Zn4P6ON12 in I-43m
functional: r²SCAN
remark: signs depend on the cell's orientation
electrooptic constant r41: -1.06 pm/V

orthorhombic Ca2MgP2 in Cmc2_1, no. 36
functional: r²SCAN
remark: signs depend on the cell's orientation
electrooptic constant r23: 1.59 pm/V
electrooptic constant r42: 1.14 pm/V
electrooptic constant r13: 0.47 pm/V
electrooptic constant r33: -0.46 pm/V
electrooptic constant r51: -0.30 pm/V

trigonal BiAlTeO6 in P312, no. 149
functional: r²SCAN
remark: signs depend on the cell's orientation
electrooptic constant r22: 2.22 pm/V
electrooptic constant r41: -0.80 pm/V

triclinic SrAg2SiSe3S in P1, no. 1
functional: r2SCAN and r2SCAN+rVV10
remark: signs depend on the cell's orientation
electrooptic constant r31: 0.93 pm/V
electrooptic constant r62: 0.86 pm/V
electrooptic constant r13: -0.80 pm/V
electrooptic constant r41: 0.49 pm/V
electrooptic constant r42: -0.43 pm/V
electrooptic constant r12: -0.35 pm/V

CsSmGeS4 in P212121
functional: r2SCAN and r2SCAN+rVV10
remark: signs depend on the cell's orientation
electrooptic constant r52: -0.71 pm/V
electrooptic constant r41: -0.26 pm/V
electrooptic constant r63: -0.25 pm/V

tetragonal BeZnSi2P4 in I-4, no. 82
functional: r²SCAN
remark: signs depend on the cell's orientation
electrooptic constant r63: 1.51 pm/V
electrooptic constant r41: 1.48 pm/V
electrooptic constant r51: 0.07 pm/V
electrooptic constant r13: 0.04 pm/V

AgZn2BO4 in I-42m
functional: r²SCAN
remark: signs depend on the cell's orientation
electrooptic constant r63: -2.22 pm/V
electrooptic constant r41: -2.05 pm/V

monoclinic Se2S in C2, no. 5
functional: r2SCAN and r2SCAN+rVV10
remark: signs depend on the cell's orientation
electrooptic constant r52: -0.74 pm/V
electrooptic constant r41: -0.74 pm/V

tetragonal CaHfV2O8 in I-4m2, no. 119
functional: r²SCAN
remark: signs depend on the cell's orientation
electrooptic constant r13: 3.98 pm/V
electrooptic constant r51: 2.70 pm/V

monoclinic CaSi7N10 in Pc, no. 7
functional: r²SCAN
remark: signs depend on the cell's orientation
electrooptic constant r62: -0.40 pm/V
electrooptic constant r42: -0.37 pm/V
electrooptic constant r21: -0.05 pm/V
electrooptic constant r31: -0.01 pm/V

CaTi2SnO6 in Amm2
functional: r²SCAN
remark: signs depend on the cell's orientation
electrooptic constant r51: -11.0 pm/V
electrooptic constant r42: -10.6 pm/V
electrooptic constant r13: -6.28 pm/V
electrooptic constant r23: -5.79 pm/V
electrooptic constant r33: -2.44 pm/V

hexagonal LaInO3 (lanthanum indate) in P6_3cm, no. 185
functional: r²SCAN
remark: signs depend on the cell's orientation
electrooptic constant r33: -1.42 pm/V
electrooptic constant r13: 0.51 pm/V
electrooptic constant r51: 0.31 pm/V